{"compound": "bare CoSi2(111), ending in a Si-Co-Si trilayer", "system": "ordered monolayer of the amine C4H11N (R-NH2 → RNH2*, R = butyl), areal density 4.1 nm⁻², 2-molecule supercell", "method": "rev-vdW-DF2", "remark": "not checked against measurements", "work function of the uncoated surface [eV]": 5.32}
{"compound": "α-cristobalite SiO2(101) with 4.9 single silanols per nm²", "system": "C atom (in a molecule with no bond to the surface; bonded to 2 H, O and C; one of 2 alike) of intact adsorbed ethylene glycol, coverage 0.61 per nm²", "method": "PBEsol ΔSCF on r2SCAN+rVV10 geometries", "remark": "not checked against measurements", "core-level C 1s binding-energy shift (relative to C bonded to 2 H, O and C in gaseous glycol, a mean over 2 such atoms) [eV]": 0.09}
{"compound": "4H-SiC", "space_group": "P63mc", "system": "As on Si's site next to Cl on C's site, 4H polytype, charge -1, spin 1/2, on the hexagonal site of C and the hexagonal site of Si, about C1 symmetry, nucleus: Si with 4 C at 1.88 to 1.89 Å, 2.66 Å from the atom with the most spin", "method": "DD-PBE0 on HSE06 geometries", "remark": "the isotropic part lacks core polarization", "isotropic ²⁹Si hyperfine coupling a [MHz]": -16.4, "axial ²⁹Si hyperfine coupling b (A∥ = a + 2b) [MHz]": -1.88}
{"compound": "ordered Hf0.5Zr0.5O2", "space_group": "Pc, monoclinic", "system": "Si_Hf–O_i pair, polar orthorhombic phase, Hf and Zr in alternate (001) planes, charge -1, spin 1/2, about C1 symmetry, nucleus: O with 2 Zr at 2.03 to 2.18 Å and 1 Hf at 2.12 Å, 4.57 Å from the atom with the most spin", "method": "r2SCAN on HSE06 geometries", "remark": "this charge is never the stable one; in a test radical the isotropic part was over 25% off the all-electron value", "isotropic ¹⁷O hyperfine coupling a [MHz]": -5.86, "axial ¹⁷O hyperfine coupling b (A∥ = a + 2b) [MHz]": -3.83}
{"compound": "gaseous BPhCl2", "system": "name: dichloro(phenyl)borane", "method": "ωB97X-D3(BJ)", "Hirshfeld charge on the B atom [e]": 0.16, "Hirshfeld charge on the phenyl ligand [e]": -0.02, "Hirshfeld charge on each Cl atom [e]": -0.07}
{"compound": "H2 adsorbate on Si-terminated TaSi2(10-12) bearing 5.2 Cl atoms nm⁻²", "system": "A = 1.53 nm²", "method": "optB88-vdW//rev-vdW-DF2", "remark": "a rough estimate, and no saddle", "energy to press the molecule through the layer, relative to the gas [eV]": 0.09}
{"compound": "wurtzite AlN", "space_group": "P63mc", "system": "Ga on Al's site next to a vacancy of Al, net spin 3 μB at charge 0 and 2 μB at charge -1", "method": "HISS", "remark": "this method missed its lab check", "transition level above valence band (0/-1) [eV]": 2.42, "transition level below conduction band (0/-1) [eV]": 4.20}
{"compound": "monoclinic zirconium dioxide", "system": "C_O–Mg_Zr pair, charge 0, spin 1, on the O site with 3 Zr at a mean 2.09 Å, about C1 symmetry, nucleus: Zr with 6 O at 2.04 to 2.32 Å and 1 C at 2.52 Å, 2.52 Å from the atom with the most spin", "method": "PBEsol on HSE06 geometries", "net spin on the atom (in its Voronoi cell) [electrons]": 0.102}
{"compound": "perovskite SrTiO3:In,Nb (1 In_Ti + 1 Nb_Ti per 8 f.u.)", "system": "stress-free P1 structure, lowest-energy arrangement identified", "method": "r2SCAN+rVV10", "remark": "not checked against measurements", "mean bond length of Sr [Å]": 2.721, "shortest bond of Sr [Å]": 2.488, "effective coordination number of Sr": 10.5, "largest displacement of Sr from its ideal site [Å]": 0.16, "mean bond length of Ti [Å]": 1.949, "shortest bond of Ti [Å]": 1.847}
{"compound": "monoclinic HfO2", "space_group": "P21/c", "system": "Re on Hf's site, charge +3", "method": "r²SCAN", "Bader charge of O (one atom 1.8 Å from the defect's centre) [e]": -1.03, "Bader charge of O (one atom 1.9 Å from the defect's centre, the lower in value of 2 sorts there) [e]": -1.12, "Bader charge of O (one atom 1.9 Å from the defect's centre, the higher in value of 2 sorts there) [e]": -1.03, "Bader charge of O (mean over 2 atoms 2.0 Å from the defect's centre) [e]": -1.15, "Bader charge of O (mean over 2 atoms 2.2 Å from the defect's centre) [e]": -1.25, "Bader charge of Hf (one atom 3.4 Å from the defect's centre) [e]": 2.66}
{"compound": "Si(110) surface with each topmost Si atom bonded to one H atom", "system": "etch step (*Si)Si(OH)3 + HF(g) → *SiH + SiF(OH)3(g) (HF breaking the last Si-Si back bond; once the site has reacted with 2 H2O), in-plane cell area of 1.25 nm²", "method": "HSE06-D3(BJ)//r2SCAN+rVV10 with a CCSD(T) cluster correction", "remark": "r2SCAN+rVV10 missed its lab check on barriers", "activation barrier (from the adsorbed state) [eV]": 1.85, "transition-state energy (relative to the separated reactants) [eV]": 1.43}
{"compound": "Ru(0001), with a quarter layer of O in hcp hollows (2×2)", "system": "N atom (bonded to 2 H and C, and to Ru of the surface) of intact adsorbed (3-aminopropyl)triethoxysilane, coverage 0.57 per nm²", "method": "r2SCAN on r2SCAN+rVV10 geometries", "Bader charge of N (ground state) [e]": -1.15, "Bader charge of N (with the core hole, counting its charge) [e]": -1.23, "adsorbate's gain of Bader electrons with the core hole (which overstates the charge transfer)": 0.41}
{"compound": "the reaction SiH3Cl* → SiH3* + Cl* on Co/Si-terminated CoSi(100) precovered with 3.4 CO per nm²", "system": "1.17 nm² cell", "method": "RPBE//rev-vdW-DF2", "remark": "not checked against measurements; it may split as it lands", "reaction energy (each species adsorbed separately) [eV]": -0.06}
{"compound": "surface reaction Ir(acac)3(ads) → Ir(acac)2(ads) + acac(ads) on Ir(111) at an initial B coverage of 23.0 nm⁻²", "system": "1.61 nm² cell, acac: acetylacetonate", "method": "harmonic transition-state theory on optB88-vdW//rev-vdW-DF2", "remark": "the same calculation in rev-vdW-DF2 missed its lab check on clean surfaces' barriers; the layer has a lower arrangement that the search missed; the search may have missed a lower arrangement of the layer; the path may rise further; only an estimate, as no saddle converged; may be too fast, as any rise to the separated fragments isn't counted", "log10 of the forward rate constant in s⁻¹ (200 °C)": -3.4, "log10 of the forward rate constant in s⁻¹ (300 °C)": -0.6, "log10 of the forward rate constant in s⁻¹ (400 °C)": 1.3, "log10 of the reaction probability per collision from the gas (300 °C)": -2.4}
{"compound": "bare (0001) surface of α-Al2O3", "system": "surface O atom (bonded to 4 Al; level with the adsorbate-free surface's top heavy atom) beside reacted WCl6 (split into Cl5OW (with O from the slab, on Al) and Cl (on Al)), coverage = 0.73/nm2", "method": "r2SCAN on r2SCAN+rVV10 geometries", "remark": "other products may be lower", "Bader charge of O (ground state) [e]": -1.69, "Bader charge of O (with the core hole, counting its charge) [e]": -0.97}
{"compound": "WN", "space_group": "Pm-3m", "system": "C migration by the interstitial mechanism, on the way C takes a site of N and pushes that atom out", "method": "r2SCAN+rVV10 on rescaled r2SCAN geometries", "remark": "not checked against measurements; a lower path may have been missed; reaching this path from the most stable site may cost more", "migration barrier for diffusion in three dimensions (without zero-point energy) [eV]": 5.77, "migration barrier for diffusion in three dimensions (with zero-point energy from r2SCAN) [eV]": 5.76}
{"compound": "gaseous WCl5(NHMe2)", "system": "name: pentachloro(dimethylamine)tungsten", "method": "G0W0@ωB97X-D3(BJ)//ωB97X-D3(BJ)", "remark": "not checked against measurements", "binding energy of occupied level 19 (counted from the highest, with levels of like energy grouped) [eV]": 16.5, "binding energy of occupied level 20 (counted from the highest, with levels of like energy grouped) [eV]": 17.2, "binding energy of occupied level 21 (counted from the highest, with levels of like energy grouped) [eV]": 18.3, "binding energy of occupied level 22 (counted from the highest, with levels of like energy grouped) [eV]": 22.4, "binding energy of occupied level 23 (counted from the highest, with levels of like energy grouped) [eV]": 24.0, "binding energy of occupied level 24 (counted from the highest, with levels of like energy grouped) [eV]": 24.3}
{"compound": "clean Rh(111) surface", "system": "band of the Rh-O stretch of O bonded to Mo and Rh (one mode per cell) at the reacting site after the step MoO2Cl* → MoO2* + Cl* (earlier: MoO2Cl2 dissociates at its bond to Cl), simulation cell of 1.0 nm²", "method": "r2SCAN+rVV10", "remark": "the product may have lower forms", "mean length of the stretching bonds [Å]": 2.098, "Cartesian force constant between the bond's two atoms (along the bond) [eV/Å²]": 4.4}
{"compound": "β-Si3N4", "space_group": "P63/m", "system": "Ag on Si's site, charge 0, spin 3/2, about Cs symmetry, nucleus: Si with 4 N at 1.67 to 1.75 Å, 3.61 Å from the atom with the most spin, mean of 2 alike", "method": "r2SCAN on HSE06 geometries", "net spin on the atom (in its Voronoi cell) [electrons]": 0.009}
{"compound": "V_O–N pair near the monoclinic HfO2(001)/amorphous SiO2 heterointerface", "system": "0.6 Å deep in a-SiO2, measured from interface 1", "method": "r²SCAN", "remark": "one site in one model; a metastable level in HSE06; the same calculation in HSE06 missed its lab check", "transition level above valence band of monoclinic HfO2 (0/-1) [eV]": 1.53}
{"compound": "reaction Mo(PhMe)2* + O* → Mo(PhMe)* + cyclo[C(CH3)(O)CHCHCHCHCH]* on Mo(110)", "method": "harmonic transition-state theory on r2SCAN+rVV10//rev-vdW-DF2", "remark": "the same calculation in rev-vdW-DF2 missed its lab check on barriers; an adsorbate's ring lies on the surface, and has nearly left its metal; the path may rise further; only an estimate, as no saddle converged", "log10 of the backward rate constant in s⁻¹ (300 °C, per site at unit coverages)": -12.2}
{"compound": "gaseous SbMe2(OSiMe3)", "system": "name: dimethyl(trimethylsiloxo)antimony", "method": "PBE0-D3(BJ)//ωB97X-D3(BJ)", "remark": "not checked against measurements", "vertical ionization energy [eV]": 8.31, "adiabatic ionization energy [eV]": 7.87}
{"compound": "bare Cu(110) surface", "system": "ordered monolayer of the phosphonic acid C10H6F17O3P (R-PO(OH)2 → RPO3H* + ½ H2, R = 1H,1H,2H,2H-perfluorodecyl), areal density 2.79 nm⁻², 1-molecule supercell", "method": "r2SCAN+rVV10 on rev-vdW-DF2 geometries", "remark": "not checked against measurements; a thicker slab binds a little more weakly", "reaction energy per molecule (from the uncoated surface and the gas, negative if favourable) [eV]": -3.06}
{"compound": "O vacancy with added OH near the interface of nitrided SiO2 on the polar faces of 4H-SiC", "system": "0.9 Å from interface 1 on the nitrided amorphous SiO2 side, Si face (0001) of 4H-SiC", "method": "HISS", "remark": "one site in one model; a lower structure may be missing; not checked against measurements", "passivation reaction energy (negative if exothermic) exchanging atoms with H2 molecules and O2 molecules (Fermi level at mid-gap of 4H-SiC) [eV]": -4.86, "passivation reaction energy (negative if exothermic) from H2O, releasing 1/2 H2 (Fermi level at mid-gap of 4H-SiC) [eV]": -2.10}
{"compound": "amorphous phase of In-Ga-Zn-O with 1:1:4 cation stoichiometry", "system": "O atom (bonded to 1 In, 1 Ga and 2 Zn; 3.69 Å from the defect) at an O vacancy holding two H (charge 0; as two H on metals; the missing O was bonded to 2 In and 2 Zn; nearest metals In at 2.0 Å, Zn at 2.1 Å, Zn at 2.2 Å, In at 2.9 Å and Ga at 3.1 Å)", "method": "HSE06 on r2SCAN geometries", "remark": "such values missed their lab check; a learned potential made the glass", "quadrupole coupling C_Q of ¹⁷O [MHz]": 3.13}
{"compound": "Pt_Ru substitutional defect in amorphous Ru72B28", "system": "site average", "method": "RPBE on r2SCAN geometries", "remark": "not checked against measurements; a learned potential made the glass", "substitution energy (against bulk Pt and bulk Ru) [eV]": 0.04}
{"compound": "planar-constrained hexagonal h-ZnO doped with Hf on 4.17% of cation sites and charge-balanced by 4.17% cation vacancies", "system": "relaxed lattice parameters and positions (zero stress), one Zn44Hf2O48 SQS, no configurational averaging", "method": "r2SCAN+rVV10", "mean Bader charge of Zn [e]": 1.31, "mean Bader charge of Hf [e]": 2.60, "mean Bader charge of O [e]": -1.31}
{"compound": "wurtzite ZnO with Be on 25% of the cation sites", "system": "(0001) film at -3% biaxial strain, one quasi-random Zn36Be12O48 cell, uniform polarization reversal through the layered hexagonal structure", "method": "GGA-PBEsol", "remark": "not checked against measurements", "switching barrier [meV per formula unit]": 289.5, "energy of the reversed state relative to the start, with the dopants left in place [meV per formula unit]": -3.4, "spontaneous polarization (half the charge switched along c) [μC/cm²]": 104.4}
{"compound": "N-site-doped AlN (P63mc, [Te]/([Te]+[N]) = 2.78%, N_Te = 1.3×10²¹ cm⁻³)", "system": "q = 0 dopants in a periodic supercell, undoped-host r2SCAN lattice parameters, site symmetry C_s, scalar-relativistic", "method": "TASK on r2SCAN geometries", "remark": "not checked against measurements", "dopant scattering potential for electrons (rms matrix element times cell volume, between states 0.63 Å⁻¹ apart and 0.80 eV from the band edge) [eV Å³]": 88}
{"compound": "V_O in a-In-Sn-O (In:Sn = 9:1)", "system": "mean over sites, E_F = E_c, versus ½O2", "method": "HSE", "remark": "a learned potential made the glass; not checked against measurements", "formation energy (charge +2) [eV]": 1.61}
{"compound": "amorphous phase of In-Ga-Zn-O with 1:2:1 cation stoichiometry", "system": "Ga atom (bonded to 4 O; 3.96 Å from the defect) at an O vacancy (charge 0; the missing O was bonded to 1 In, 1 Ga and 1 Zn; nearest metals Ga at 1.7 Å, Zn at 1.7 Å, In at 2.9 Å, Ga at 3.1 Å and Ga at 3.2 Å)", "method": "r²SCAN", "remark": "such values missed their lab check; a learned potential made the glass; includes a lasting rearrangement of the glass; the sign means little, as η is near 1", "quadrupole coupling C_Q of ⁷¹Ga [MHz]": -10.1, "field-gradient asymmetry η": 0.94}
{"compound": "amorphous phase of In-Ga-Zn-O with 1:1:2 cation stoichiometry", "system": "O atom (neighbours Ga at 1.82 Å (which has 4 O), Ga at 1.86 Å (3 O), Zn at 1.97 Å (4 O); 3.42 Å from the defect) at an O vacancy with one H 2.2 Å away (charge 0; as H on metal; the missing O was bonded to 2 Ga and 1 Zn; the metals nearest to the vacant site are Ga at 1.9 Å, Zn at 2.5 Å, Ga at 2.7 Å, Zn at 3.1 Å and Zn at 3.2 Å)", "method": "HSE06 on r2SCAN geometries", "remark": "not checked against measurements; a learned potential made the glass; this form is never the stable one in HSE06", "isotropic ¹⁷O hyperfine coupling [MHz]": -71.0, "principal ¹⁷O hyperfine value (smallest in size) [MHz]": -58.1, "principal ¹⁷O hyperfine value (middle in size) [MHz]": -58.8, "principal ¹⁷O hyperfine value (largest in size) [MHz]": -96.0}